{"compound": "the gas-phase reaction Ga(EtCp)3 → Ga(EtCp)2 + EtCp", "method": "ωB97M(2)//PBE0-D3(BJ)", "remark": "not checked against measurements", "BDE_298 [kJ/mol]": 265.3}
{"compound": "gas-phase reaction BiH2(OEt) → BiH2 + OEt", "method": "PBE0-D3(BJ)", "remark": "not checked against measurements", "BDE_298 [kJ/mol]": 215.9, "entropy of reaction at 298 K and 1 bar [J/(mol K)]": 175}
{"compound": "gas-phase reaction TaEt3 → TaEt2 + Et", "method": "ωB97M-V//PBE0-D3(BJ)", "remark": "a ground state's spin is unsure", "BDE_298 [kJ/mol]": 265.4, "reaction Gibbs free energy at 298 K and 1 bar [kJ/mol]": 211, "reaction Gibbs free energy at 500 K and 1 bar [kJ/mol]": 173, "reaction Gibbs free energy at 700 K and 1 bar [kJ/mol]": 135}
{"compound": "the gas-phase reaction SnCl(NH2)3 → Sn(NH2)3 + Cl", "method": "PBE0-D3(BJ)", "BDE_298 [kJ/mol]": 376.1, "entropy of reaction at 298 K and 1 bar [J/(mol K)]": 129}
{"compound": "gas-phase reaction SnF → Sn + F", "method": "PBE0-D3(BJ)", "remark": "spin-orbit coupling is treated only roughly", "BDE_298 [kJ/mol]": 455.9, "entropy of reaction at 298 K and 1 bar [J/(mol K)]": 86}
{"compound": "the gas-phase reaction SiMe3(StBu) → SiMe3 + StBu", "method": "ωB97M(2)//PBE0-D3(BJ)", "remark": "not checked against measurements", "BDE_298 [kJ/mol]": 377.8}
{"compound": "gas-phase reaction NbCl5(OH2) → NbCl5 + H2O", "method": "ωB97M(2)//PBE0-D3(BJ)", "remark": "not checked against measurements", "BDE_298 [kJ/mol]": 65.0}
{"compound": "the gas-phase reaction TeH(vinyl) → TeH + vinyl", "method": "ωB97M(2)//PBE0-D3(BJ)", "remark": "not checked against measurements; spin-orbit coupling is treated only roughly", "BDE_298 [kJ/mol]": 260.6}
{"compound": "the gas-phase reaction Sn(NEt2)2 → Sn(NEt2) + NEt2", "method": "CCSD(T)//PBE0-D3(BJ)", "remark": "not checked against measurements", "BDE_298 [kJ/mol]": 247.5}
{"compound": "gas-phase reaction Cr(mmp)3 → Cr(mmp)2 + mmp", "system": "mmp: 1-methoxy-2-methyl-2-propoxo", "method": "ωB97M-V//PBE0-D3(BJ)", "remark": "not checked against measurements", "BDE_298 [kJ/mol]": 322.4, "reaction Gibbs free energy at 298 K and 1 bar [kJ/mol]": 250, "reaction Gibbs free energy at 500 K and 1 bar [kJ/mol]": 201, "reaction Gibbs free energy at 700 K and 1 bar [kJ/mol]": 152}
{"compound": "the gas-phase reaction ZrF4(thf) → ZrF4 + THF", "system": "thf: tetrahydrofuran", "method": "r2SCAN-D4//PBE0-D3(BJ)", "remark": "not checked against measurements", "BDE_298 [kJ/mol]": 90.4}
{"compound": "gas-phase reaction SF4 → SF3 + F", "method": "r2SCAN-D4//PBE0-D3(BJ)", "remark": "not checked against measurements", "BDE_298 [kJ/mol]": 386.3}
{"compound": "the gas-phase reaction NbF4(NEtMe) → NbF4 + NEtMe", "method": "r2SCAN-D4//PBE0-D3(BJ)", "remark": "not checked against measurements", "BDE_298 [kJ/mol]": 298.0}
{"compound": "gas-phase reaction SiF4(C2H4) → SiF4 + C2H4", "method": "ωB97M(2)//PBE0-D3(BJ)", "remark": "not checked against measurements; a ligand is only loosely held", "BDE_298 [kJ/mol]": 4.1}
{"compound": "gas-phase reaction SnH3Cl → SnH2Cl + H", "method": "PBE0-D3(BJ)", "BDE_298 [kJ/mol]": 298.8, "entropy of reaction at 298 K and 1 bar [J/(mol K)]": 125}
{"compound": "the gas-phase reaction Mo(iPr)Cl5 → MoCl5 + iPr", "method": "r2SCAN-D4//PBE0-D3(BJ)", "BDE_298 [kJ/mol]": 47.9}